formula, space group, method, formation energy from the elements [eV/atom], measured
rhombohedral Bi2Te3, -, r2SCAN+D4, -0.27, formation enthalpy -77.4 kJ/mol (298 K)
monoclinic FeSe2 (iron selenide), #14, r2SCAN+rVV10, -0.32, "FeSe2 (phase not stated): formation enthalpy -108.7 kJ/mol (298.15 K, derived from measured decomposition enthalpy at 857 K, decomposition calorimetry)"
hexagonal Ce-Ni-Zn compound CeNi2Zn3, #191, DFT-r2SCAN, -0.36, -
tetragonal La-Ni-Ir-Ga compound LaNiIrGa2, #129, DFT-r2SCAN, -0.68, -